Computed values

Substitutional silicon on the nitrogen site in w-aluminum nitride (charge +1, 2 unpaired electrons) was studied in r²SCAN, where its Si–Al distance (4th nearest Al atom) equals 2.39 Å and its Si–Al stretching force constant for the 4th nearest Al atom equals 5.8 eV/Å².